substitutional Mn replacing one Ti atom at a depth of 0.2 Å beneath the TiN(100) surface was studied in RPBE on rescaled rev-vdW-DF2 geometries (remark: the same calculation in rev-vdW-DF2 missed its lab check on pure metals), where its energy of substituting a free manganese atom for titanium, with the removed atom going to solid titanium equals -0.48 eV and its segregation energy E_seg with respect to the same type of site at a depth of 4.2 Å (negative if this site is favoured) equals -0.34 eV. Within BEEF-vdW on rescaled rev-vdW-DF2 geometries, Zr substituting for one Ru atom at a depth of 0.7 Å in Ru(10-10) (remark: the same calculation in rev-vdW-DF2 missed its lab check on pure metals) is found to have a substitution energy E_sub (Zr on the Ru site, elemental solid reference states) of -1.36 eV and a segregation energy E_seg with respect to the same type of site at a depth of 4.6 Å (negative if this site is favoured) of -0.87 eV. Within BEEF-vdW on rescaled rev-vdW-DF2 geometries, Al/Ru-terminated RuAl(110) with one Al atom 2.1 Å below the surface replaced by In (remark: the same calculation in rev-vdW-DF2 missed its lab check on pure metals) is found to have a substitutional impurity formation energy (μ_In set by gaseous InH₃ minus 3/2 H₂, μ_Al by bulk solid Al) of 0.11 eV and a segregation energy E_seg with respect to the same type of site at a depth of 4.2 Å (negative if this site is favoured) of -0.03 eV. Sc in place of one Si atom in the top plane of the Si-terminated tetragonal MoSi2(112) surface was studied in r2SCAN+rVV10 on rescaled rev-vdW-DF2 geometries (remark: the same calculation in rev-vdW-DF2 missed its lab check on pure metals), where its substitution energy E_sub (Sc on the Si site, elemental solid reference states) equals -1.12 eV and its segregation energy E_seg with respect to the same type of site at a depth of 4.4 Å (negative if this site is favoured) equals -2.03 eV. H_Si in C54-TiSi₂(131) (Si/Ti termination, site depth 4.6 Å) (axes a < b < c, H sits at the side of the vacancy, whose formation is included) was studied in RPBE on rescaled rev-vdW-DF2 geometries (remark: the same calculation in rev-vdW-DF2 missed its lab check on pure metals), where its ΔE_sub for H replacing Si, gas-phase ½ H₂ and solid Si references equals 2.19 eV. Within rev-vdW-DF2, Ni/Si-terminated NiSi(010) with one Ni atom 1.6 Å below the surface replaced by Ga (axis convention b < a < c) (remark: this method missed its lab check on pure metals; metastable, as a structure with a displaced host atom lies lower) is found to have a substitution energy ΔE_sub (Ga source: GaH₃ gas minus 3/2 H₂, Ni sink: bulk ferromagnetic Ni) of 0.41 eV and a segregation energy E_seg with respect to the same type of site at a depth of 5.0 Å (negative if this site is favoured) of -0.54 eV. Within BEEF-vdW on rescaled rev-vdW-DF2 geometries, the Ga_Si defect 5.4 Å beneath the Sc-terminated (010) surface of ScSi (c < a < b setting) (remark: the same calculation in rev-vdW-DF2 missed its lab check on pure metals) is found to have a substitutional impurity formation energy (μ_Ga set by gaseous GaH₃ minus 3/2 H₂, μ_Si by bulk solid Si) of -0.89 eV. an Sb atom occupying an Ti site in amorphous Ti₃₈B₂₅N₃₇ (unweighted average over sites) was studied in RPBE on r2SCAN geometries (remark: not checked against measurements; a learned potential made the glass), where its energy of substitution with Sb and Ti chemical potentials taken from the bulk elements equals 4.89 eV.